DFT results

According to PBEsol+SOC, Na2MnSnSe4 (I-4) has a maximum site-projected spin moment of 4.104 Bohr magnetons and a max. abs. orbital moment on a single atom of 0.018 Bohr magnetons. According to DFT-PBEsol, tetragonal Ce$_2$AsCl$_2$I (P4mm, No. 99) has a maximum site-projected spin moment of 0.912 Bohr magnetons, a N(E) within ~0.2 eV of E$_F$ of 2.796 states/eV per atom and a degree of spin polarisation around E$_F$ of 96.22 %. At the DFT-HSE06 level, rhombohedral NiAuF$_6$ (R$\bar{3}$, No. 148) shows a maximum site-projected spin moment of 1.708 Bohr magnetons. At the BEEF-vdW level, cubic NiV$_3$N (Pm$\bar{3}$m, No. 221) (lattice parameters set to V$_3$PtN values) shows a maximum site-projected spin moment of 0.000 Bohr magnetons, a Poisson's ratio ν$_H$ in the Hill approximation of 0.312, a polycrystalline longitudinal sound velocity of 6.872 km s⁻¹, a speed of sound (shear waves, polycrystal) of 3.595 km s⁻¹ and a Debye temperature from elastic constants of 519.5 K. At the DFT-PBEsol level, tetragonal Nb$_2$NiO$_6$ (P$\bar{4}$2$_1$m, No. 113) shows a maximum site-projected spin moment of 1.518 Bohr magnetons and an energy relative to the ordered Cmmm structure of -39.80 meV/atom. At the DFT-r2SCAN level, tetragonal Ga$_2$CoMgSr (P4/mmm, No. 123) (spins antiparallel between neighbouring (001) planes) shows a maximum site-projected spin moment of 0.504 Bohr magnetons. According to HISS, orthorhombic MnCd$_2$PN$_4$ (Fmm2, No. 42) has a maximum site-projected spin moment of 3.643 Bohr magnetons. According to DFT-r2SCAN, LiOsBr₆ (R3̄m, rhombohedral) (at 1 GPa) has a maximum site-projected spin moment of 2.041 Bohr magnetons. At the PBE0 level, orthorhombic CoLiCl$_3$ (Cmc2$_1$, No. 36) (moments aligned ferromagnetically) shows a maximum site-projected spin moment of 2.541 Bohr magnetons. At the DFT-HSE06 level, ZrCrSb (Pnma) (+0.8% uniaxial strain along [010]) shows a maximum site-projected spin moment of 3.665 Bohr magnetons. At the DFT-HSE06 level, tetragonal CeSF (P4/nmm, No. 129) (biaxially strained by +1.5% in the (001) plane, cell otherwise fixed) shows a maximum site-projected spin moment of 0.976 Bohr magnetons. At the PBEsol+SOC level, trigonal Co$_2$BaF$_6$ (P$\bar{3}$1m, No. 162) shows a maximum site-projected spin moment of 2.674 Bohr magnetons and a max. abs. orbital moment on a single atom of 0.159 Bohr magnetons.